First-principles data

orthorhombic Sb2Se3 (space group Pnma), Pd on Sb's site, on the 4c site with 5 Se neighbours at a mean 2.84 Å by r2SCAN+rVV10 => Bader charge of the Pd atom in charge state +1 0.34 e, Bader charge of the Pd atom in charge state 0 0.31 e, Bader charge of the Pd atom in charge state -1 0.24 e, Bader charge of the Pd atom in charge state -3 -0.12 e